We ran harmonic transition-state theory on rev-vdW-DF2 on CH₃CH₂I(ads) → C₂H₅(ads) + I(ads) on Ru(0001) at a Cl precoverage of 5.9 nm⁻² (periodic surface cell of 1.02 square nanometres) (remark: this method missed its lab check on clean surfaces' barriers) and found that its decadic logarithm of the forward rate coefficient in s⁻¹ at 200 °C is 2.4, its decadic logarithm of the forward rate coefficient in s⁻¹ at 300 °C is 4.2, its decadic logarithm of the forward rate coefficient in s⁻¹ at 400 °C is 5.5 and its base-10 logarithm of the per-site reverse rate constant in s⁻¹ at 300 °C and unit coverages is -3.3. We ran r2SCAN on an O atom (bonded to 3 In and 1 Zn; 3.34 Å from the defect) at an O vacancy holding one H (charge -1; as H on metal; the missing O was bonded to 3 In; nearest metals In at 1.8 Å, In at 2.0 Å, In at 3.0 Å, In at 3.5 Å and Zn at 3.5 Å) in amorphous In-Zn oxide (In:Zn = 2:1) (remark: not checked against measurements; a learned potential made the glass; it may ionize in a larger cell; metals trap two of the electrons, and in HSE06 such forms are almost never as stable as charge +1; includes a lasting rearrangement of the glass; without the cell's charged background, about 0.2 eV higher per unit of positive charge; with the core hole its sign may differ) and found that its O 1s XPS binding energy shift (initial-state approximation) referenced to the mean of all O sites in the defect-free film is -0.25 eV and its defect-induced initial-state shift in the O 1s binding energy of the same atom is -0.21 eV. When the H₂SO₄-aided aqueous reaction of water with the SiO₂ model cluster Si(OSiH₃)₃-OH that breaks the Si–O bond (3 extra explicit H2O, [preassociated etchant] = 1 M, associative mechanism) is calculated with ωB97M-V/SMD//B3LYP-D4 (remark: this method missed its lab check), the effective activation Gibbs energy at 25 °C (maximum rise above the lowest preceding minimum, reactants included) is 72.7 kJ/mol and the log₁₀(k_TST/s⁻¹) per bond (25 °C, [preassociated etchant] = 1 M) is 0.1. We ran r2SCAN on interstitial Ag in a-SiOₓ with stoichiometry parameter x = 1.5 (defect charge +1, ensemble average over cells) (remark: the glass is a bond-switching model) and found that its total magnetic moment at the transition state of migration is 0.0 μ_B, its minimum Ag–neighbour separation at the saddle point of the migration path is 2.29 Å and its strain energy of the glass at the transition state of migration is 0.33 eV.